Crystal & Case & Method & Remark & Isotropic ²⁰⁹Bi hyperfine coupling a [MHz] & Anisotropic ²⁰⁹Bi hyperfine constant b (A∥ = a + 2b) [MHz] \\
\hline
anatase (TiO$_{2}$) & Ti-site Bi (BiTi), charge 0, spin 1/2, about D2d symmetry, nucleus: Bi with 6 O at 2.11 to 2.18 Å, part of the defect and with the most spin & PBEsol on HSE06 geometries & this charge is never the stable one; the isotropic part lacks core polarization & 23287 & -3.55 \\